Calculated properties

We ran B2GP-PLYP-D3(BJ)//ωB97X-D3(BJ) on the gas-phase dissociative ionization e⁻ + MoH2F → MoH2 + F⁺ + 2 e⁻ (remark: not checked against measurements) and found that its thermochemical threshold energy at 0 K is 22.57 eV.
We ran B2GP-PLYP-D3(BJ)//ωB97X-D3(BJ) on the gas-phase dissociative electron attachment e⁻ + TiPhCl3 → TiCl3⁻ + Ph (remark: not checked against measurements) and found that its thermochemical threshold energy at 0 K is 0.93 eV.
When the gas-phase dissociative electron attachment e⁻ + Ni(CO)3(NMe3) → Ni(CO)2(NMe3)⁻ + CO is calculated with B2GP-PLYP-D3(BJ)//ωB97X-D3(BJ) (remark: not checked against measurements; the double hybrid and the other functionals disagree; spin-contaminated), the thermochemical threshold energy at 0 K is 3.63 eV.
We ran ωB97M-V//ωB97X-D3(BJ) on electron ionization of gaseous RuI2(CO)3 with neutral loss of RuI2(CO)2 to leave CO⁺ and 2 free electrons (remark: not checked against measurements) and found that its thermochemical threshold energy at 0 K is 15.46 eV.
We ran CCSD(T)//ωB97X-D3(BJ) on the gas-phase dissociative ionization e⁻ + SbH2(SMe) → SbH(SMe)⁺ + H + 2 e⁻ (remark: not checked against measurements) and found that its thermochemical threshold energy at 0 K is 10.04 eV.
We ran CCSD(T)//ωB97X-D3(BJ) on the reaction AsHF(g) + e⁻ → AsH(g) + F⁻(g) (remark: not checked against measurements) and found that its thermochemical threshold energy at 0 K is 0.83 eV.
We ran PBE0-D3(BJ)//ωB97X-D3(BJ) on the NiPr2⁺ (rearranged structure) + SnCl3⁻ ion-pair channel of electron collisions with SnCl3(NiPr2) in the gas phase (remark: not checked against measurements) and found that its thermochemical threshold energy at 0 K is 3.55 eV.
We ran PBE0-D3(BJ)//ωB97X-D3(BJ) on the gas-phase dissociative ionization e⁻ + SiF4(PMe3) → SiF4 + PMe3⁺ + 2 e⁻ (remark: not checked against measurements) and found that its thermochemical threshold energy at 0 K is 7.89 eV.